First-principles data

transition-state theory on HSE06-D3(BJ)//r²SCAN+rVV10 predicts that tris(acetylacetonato)iridium adsorbed on a full inhibitor layer of (dimethylamino)trimethylsilane (bound by SiMe3(NMe2) + H* → SiC3H9* + C2H7N; 0.7 per nm²) on methylated a-SiO2 slab modeling SiOCH, bearing 2.8 Si-CH3 groups and 1.4 OH groups per nm² (supercell area 1.45 nm², p_gas = 10 Pa) (remark: not checked against measurements; crowded by its periodic images; one patch of a glass that a learned potential made; the slab may have a lower form; with estimated vibrations) has a log10(θ) at adsorption-desorption equilibrium for the intact molecule, 250 °C, reactions ignored of -4.8.
transition-state theory on rev-vdW-DF2//r²SCAN+rVV10 predicts that MoOF4 adsorbed on a-Ta2O5 with an OH site density of 4.7 sites/nm² (supercell area 1.27 nm², p_gas = 10 Pa) (remark: not checked against measurements; includes a surface proton's move; one patch of a glass that a learned potential made; the slab has a lower form) has a log10(θ) at adsorption-desorption equilibrium for the intact molecule, 250 °C, reactions ignored of -0.3.
transition-state theory on optB88-vdW//r²SCAN+rVV10 predicts that RuO4 adsorbed on a full inhibitor layer of 1,3-dimethylimidazol-2-ylidene (bound by IMe → C5H7N2* + ½ H2; 3.4 per nm²), less one molecule per cell, on bare Cu(111) (1.48 nm² cell, gas at 10 Pa) (remark: not checked against measurements; the inhibitors move aside, over an unknown barrier; with estimated vibrations) has a log10(θ) at adsorption-desorption equilibrium for the intact molecule, 250 °C, reactions ignored of 0.0.
transition-state theory on optB88-vdW//r²SCAN+rVV10 gives tetrakis(dimethylamido)titanium adsorbed on a full inhibitor layer of acetylacetone (enol) (bound by Hacac + NH2* → C5H7O2* + NH3; 3.4 per nm²) on non-crystalline Si3N4 with 4.3 surface NH2 and 4.3 surface NH per square nanometer (supercell area 1.16 nm², p_gas = 10 Pa) (remark: not checked against measurements; one patch of a glass that a learned potential made; the slab has a lower form; with estimated vibrations) a log10(θ) at adsorption-desorption equilibrium for the intact molecule, 250 °C, reactions ignored of -6.3.
transition-state theory on r²SCAN+rVV10 gives phenylphosphonic acid adsorbed on bare (110) face of molybdenum (supercell area 1.12 nm², p_gas = 10 Pa) a log10(θ) at adsorption-desorption equilibrium for the intact molecule, 250 °C, reactions ignored of 0.0.
transition-state theory on optB88-vdW//r²SCAN+rVV10 predicts that bis(cyclopentadienyl)dimethylhafnium adsorbed on amorphous MoO3 with 4.1 OH per nm² (a model of molybdenum's native oxide) (1.46 nm² cell, gas at 10 Pa) (remark: not checked against measurements; one patch of a glass that a learned potential made) has a log10(θ) at adsorption-desorption equilibrium for the intact molecule, 250 °C, reactions ignored of -5.4.
transition-state theory on r²SCAN+rVV10 gives MoCl5 adsorbed on a full inhibitor layer of methanesulfonic acid (bound by MeSO3H → CH3SO3* + ½ H2; 6.1 per nm²), less one molecule per cell, on bare W(110) (1.48 nm² cell, gas at 10 Pa) (remark: not checked against measurements; with estimated vibrations) a log10(θ) at adsorption-desorption equilibrium for the intact molecule, 400 °C, reactions ignored of 0.0.
transition-state theory on ωB97M-V//r²SCAN+rVV10 predicts that ethanethiol adsorbed on amorphous HfO2 with 6.7 OH per nm² (1.19 nm² cell, gas at 10 Pa) (remark: not checked against measurements; one patch of a glass that a learned potential made) has a log10(θ) at adsorption-desorption equilibrium for the intact molecule, 250 °C, reactions ignored of -3.8.